Calculated properties

Task: estimate the r2SCAN+D3(BJ)-ATM result for AlScN2 (110) [No. 123] (thickness t = 6.4 Å).
Answer: ionization potential (IP) 3.67 eV

Task: estimate the PBE result for the (001) surface of monoclinic ZrO2 [P21/c] (10.3 Å film).
Answer: ionization potential (IP) 7.00 eV

Q: What does PBEsol give for Ga2BAs3 (11-20) [No. 156] (thickness t = 7.7 Å)?
A: The ionization potential (IP) is 4.95 eV.

Task: estimate the HSEsol result for the (110) surface of zinc-blende AlP [F-43m] (7.8 Å film).
Answer: ionization potential (IP) 6.29 eV

Task: estimate the HSE06 result for a sheet of boron phosphide (BP) [No. 194] (layer count 1).
Answer: ionization potential (IP) 5.43 eV

Q: What does PBE+D3(BJ) give for a sheet of lead tetrafluoride (PbF4) [No. 139] (2-layer)?
A: The ionization potential (IP) is 10.59 eV.

Task: estimate the optB88-vdW result for the (110) surface of chalcopyrite ZnSnAs2 [I-42d] (10.3 Å film).
Answer: ionization potential (IP) 4.88 eV

Q: What does PBE give for the (11-20) facet of magnesium germanium nitride (MgGeN2) [No. 156] (thickness t = 6.5 Å)?
A: The ionization potential (IP) is 5.08 eV.